Computed values

compound & theory & dipole moment [D] \\
\hline
gaseous HfI4 & ωB97X-D3(BJ) & 0.00 \\